## Si7C5 (Pm), neutral C vacancy (site 5 of 5), 24-atom cell
PBEsol results
electronic density of states near the Fermi level (within about 0.4 eV): 0.201 states/eV per atom

## ScOI, Br_I (2-fold site) in a sheet, Br doping level: 25%
vdW-DF-cx results
remark: doubtful
ionization potential (IP): 5.92 eV

## CrTa₂NbC₄ (No. 160)
r²SCAN results
electronic density of states near the Fermi level (within about 0.4 eV): 0.306 states/eV per atom
spin polarization around the Fermi energy: 0.17 %
maximum site-projected spin moment: 2.237 μ_B

## In2GaAl2As5 (Imm2), (010) surface, 4.1 Å film
HISS+SOC results
electron affinity (EA): 3.46 eV

## Sc₅ZrP₆ (No. 12)
HSE06 results
electronic density of states near the Fermi level (within about 0.4 eV): 0.148 states/eV per atom

## ordered Ga₀.₂₅Al₀.₇₅P₀.₅As₀.₅ (No. 160)
PBE0 results
calculated maximum bandgap in the neighbourhood of the Fermi energy: 2.774 eV
calculated E_LUMO − E_HOMO: 2.774 eV

## InGeTe₃ (No. 148), 2D sheet, 1-layer
TM results
electron affinity (EA): 4.16 eV

## CsPbAs (No. 160)
PBEsol results
remark: doubtful: it relaxed to a cell whose proportions differ from the given one's by over 8%
formation energy: -0.34 eV/atom

## Sc₂Mn₃Ge(101̄0) (No. 194), 4.2 Å thick layer
PBEsol results
electronic density of states near the Fermi level (within about 0.2 eV): 1.073 states/eV per atom
spin polarization around the Fermi energy: -22.13 %
maximum site-projected spin moment: 3.345 μ_B

## ScIr₂NiB (No. 123), neutral Ni_Ir, 30-atom supercell, elemental reference states
LDA results
remark: doubtful: it includes the strain energy of another functional's geometry
energy of formation: 0.61 eV

## BaNiSn (No. 198)
PBEsol results
bulk modulus: 52 GPa

## W7Co6 (R-3m), (10-11) surface, 8.1 Å film
r2SCAN+rVV10 results
remark: doubtful: it includes the strain energy of another functional's geometry
E_surf: 3.96 J/m²